{"formula": "Ba2HgMoO6", "sg": "I4/m", "xc": "CHGNet 0.3.0+D3(BJ) (machine-learned potential)", "volume [Å^3/atom]": 15}
{"formula": "Co2Pd6Ni", "sg": "Fmmm", "case": "+0.75% biaxial strain parallel to (001)", "xc": "r2SCAN", "volume [Å^3/atom]": 14}
{"formula": "TiMoTaO6", "sg": "P-31c", "xc": "HSE06", "magnetic moment per atom [Bohr magnetons per atom]": 0.3}
{"formula": "Ca3LaSe4", "sg": "Cmmm", "xc": "MACE-MPA-0 (machine-learned potential)", "volume [Å^3/atom]": 27}
{"formula": "Fr2KGaCl6", "sg": "Fm-3m", "xc": "HSE06", "onset energy of strong light absorption (abs. coeff. 10/μm) [eV]": 5.840, "reflectance (589 nm) [%]": 6.601, "optical constant n at 589 nm": 1.692, "extinction coefficient k at 589 nm": 0.000, "optical constant n at 193 nm": 1.783, "extinction coefficient k at 193 nm": 0.070}
{"formula": "V3FeAl2C2", "sg": "P3m1", "case": "-1% biaxial strain in the (0001) plane", "xc": "PET-OMat-S (machine-learned potential)", "energy relative to the unstrained structure [meV per atom]": 2.431, "average in-plane stress (tensile positive) [GPa]": -3.410}
{"formula": "Ag4InSn2Sb", "sg": "Pmm2", "xc": "PBEsol", "volume [Å^3/atom]": 21}
{"formula": "TcPdO4", "sg": "P21/c", "case": "+1.5% biaxial strain in the (001) plane", "xc": "r2SCAN", "density of states within about 0.4 eV of the Fermi energy [states/eV per atom]": 0.512, "energy relative to the unstrained structure [meV per atom]": 3.453, "average in-plane stress (tensile positive) [GPa]": 3.613}
{"formula": "ScTiO3", "sg": "Pmn2_1", "xc": "MACE-MPA-0+D3(BJ) (machine-learned potential)", "B0 [GPa]": 189}
{"formula": "Ir4CuAuZn6", "sg": "P2/m", "xc": "r2SCAN", "volume [Å^3/atom]": 14}
{"formula": "RbCuMnTe2", "sg": "I-4m2", "xc": "HSE12", "magnetic moment per atom [Bohr magnetons per atom]": 1.0}
{"formula": "PbBPO5", "sg": "P3121", "case": "at 1.5 GPa", "xc": "r2SCANh", "calculated energy band gap [eV]": 5.9}
{"formula": "Ti2V2C3", "sg": "C2/m", "case": "-2.25% (001) biaxial strain, out-of-plane dimension fixed", "xc": "r2SCAN", "density of states within about 0.2 eV of the Fermi energy [states/eV per atom]": 0.377, "average in-plane stress (tensile positive) [GPa]": -13.41}
{"formula": "C16Co2F24S8", "sg": "P-1", "xc": "LDA", "remark": "doubtful: it includes the strain energy of another functional's geometry", "E_form [eV per atom]": -1.2}
{"formula": "LiNbO3-type zinc metastannate", "case": "+1.5% (11-20) biaxial strain, out-of-plane dimension fixed", "xc": "BEEF-vdW", "remark": "doubtful", "hole eff. mass (directional harmonic avg.) [m_e]": 2.897}
{"formula": "AuIn", "sg": "Pnma", "case": "ε_[100] = +2.4%, uniaxial", "xc": "PBEsol", "volume [Å^3/atom]": 21}